Crystal & Symmetry & Case & Functional & Remark & Result \\
\hline
Co2TaAl & No. 225 & (111)-oriented surface, a half-occupied layer of Al termination above Co & DFT-r2SCAN & - & displacement of surface aluminum atoms away from the middle of the slab -0.15 Å \\
Sr2Zn2O2SeS & No. 156 & F_S & r²SCAN with HSE06 band edges & further charges may be stable & (+/−) transition level above the valence band 2.21 eV; (+/−) transition level below the conduction band 0.89 eV \\
RuIn3 & No. 136 & Sn_In, crystallographic position 8j, x/a = 0.34, y/b = 0.34, z/c = 0.26 & r²SCAN with HSE06 band edges & - & unpaired-spin count for q = +1 0.00; unpaired-spin count for q = 0 1 \\
TaW3 & No. 225 & (100)-oriented surface, a half-occupied layer of W termination above TaW & DFT-r2SCAN & - & displacement of surface tungsten atoms away from the middle of the slab -0.26 Å \\